{"formula": "CdLaYAl", "sg": "No. 216", "xc": "HSE", "B0 [GPa]": 56}
{"formula": "HfNbC2", "sg": "No. 123", "xc": "GGA-PBEsol", "B0 [GPa]": 288}